DFT results

bare Cu(111) vs. amorphous Si3N4 (4.3 nm⁻² NH2, 4.3 nm⁻² NH), initial uptake of tetrakis(tert-butoxo)hafnium after the inhibitor butanethiol (100 Pa; a layer with a one-molecule gap in each cell wherever it stays), precursor pressure of 10 Pa by transition-state theory on r2SCAN+rVV10 (no better than guessing on published processes) (remark: this method missed its lab check on sticking probabilities; first steps on ideal surfaces, not a film's selectivity; one patch of a glass that a learned potential made; the slab has a lower form; this approach missed its lab check on selectivity; uptake on Cu(111) may be too high) -> log10 uptake rate on Cu(111) minus log10 uptake rate on Si3N4 at 150 °C -29.4, log10 uptake rate on Cu(111) minus log10 uptake rate on Si3N4 at 250 °C -24.3